Computed values

1. N6Ta5 (space group No. 189): r²SCAN magnetic moment 0.00 μ_B/atom
2. NO3WY (space group No. 7): r2SCAN+rVV10 magnetic moment 0.00 μ_B/atom
3. Ga2Ir2Y (space group No. 129): GGA-PBE magnetic moment 0.00 μ_B/atom
4. Ag3Ba4Ge20 (space group No. 223): r²SCAN magnetic moment 0.00 μ_B/atom
5. K2S4U (space group No. 139): r2SCAN+rVV10 magnetic moment 0.00 μ_B/atom
6. B2BaC4 (space group No. 40): r²SCAN magnetic moment 0.00 μ_B/atom
7. Pb2Rb2S3 (space group No. 15): r2SCAN+rVV10 magnetic moment 0.00 μ_B/atom
8. BLiN2Na2 (space group No. 136): GGA-PBE magnetic moment 0.00 μ_B/atom
9. AuCsS (space group No. 62): HSEsol magnetic moment 0.00 μ_B/atom
10. AgAs2Cs4K (space group No. 194): r2SCAN+rVV10 magnetic moment 0.00 μ_B/atom
11. CuLiSe3Th (space group No. 63): HSE magnetic moment 0.00 μ_B/atom
12. Ag3Ca4La (space group No. 140): r²SCAN magnetic moment 0.00 μ_B/atom